Calculated properties

## Pt2Bi5 (C2/c), (001) surface
DFT (r2SCAN) results
remark: perhaps lowered by a distortion
specific surface energy: 0.50 J/m2

## CuAl3As2Se2 (P-4m2), (001) surface
DFT (r2SCAN) results
specific surface energy: 0.31 J/m2